In3S4 (space group I41/amd), Cd substituting for In (6-fold site), 1 in 12
functional: DFT-r2SCAN
average DOS within approximately ±0.4 eV of the Fermi level: 0.275 states/eV per atom

Ga2NiBa (space group R-3m), (11-20) facet, d_slab = 4.1 Å
functional: r2SCAN+SOC
γ_surf: 0.87 J/m2

Mn2Fe3Al4 (space group P-3m1)
functional: DFT (LDA)
average DOS within approximately ±0.2 eV of the Fermi level: 0.969 states/eV per atom
DOS spin polarization near EF: -23.48 %
maximum atom-resolved spin moment: 1.501 Bohr magnetons

PdPt4Fe (space group P4/mmm), (110) facet, d_slab = 7.7 Å
functional: DFT-PBEsol
γ_surf: 2.27 J/m2